| Compound | Symmetry | Theory | min. optical phonon freq. at Γ (imag. as negative) [1/cm] |
|---|---|---|---|
| trigonal SnB2O3F2 | P31m, #157 | SevenNet-0 (machine-learned potential) | 104.3 |
| WRh3 | I4/mmm | PBEsol | 106.7 |
| monoclinic ordered Rb1.5Na0.5AgBi | Pm, #6 | r²SCAN | 39.91 |
| hexagonal TiAgAl | P63/mmc, #194 | LDA | 78.47 |
| orthorhombic MgIr2Sn2 | Pmmn, #59 | SevenNet-l3i5 (machine-learned potential) | 50.23 |
| Ag2HgSiS3Se | Cm | r²SCAN | 18.99 |
| NaLaRu2O6 | P4/mmm | SevenNet-l3i5 (machine-learned potential) | -75.05 |
| rhombohedral RbAuF6 | R-3m, #166 | PET-MAD-S 1.6 (machine-learned potential) | -75.00 |